First-principles data

When a defect pair of a C-for-B substitution and H in an interstitial position in h-boron nitride (at the measured lattice, charge +1, spin 1/2, about C3v symmetry, nucleus: B with 3 N at 1.44 to 1.46 Å, 4.59 Å from the atom with the most spin, mean of 3 alike) is calculated with PBEsol on HSE06 geometries (remark: this charge is never the stable one), the isotropic ¹¹B hyperfine coupling constant is -1.30 MHz, the b(¹¹B) (A∥ = a + 2b) is 0.34 MHz, the boron-11 quadrupole coupling constant (QCC) is 3.43 MHz and the atomic spin population (Voronoi partitioning) is 0.001 electrons.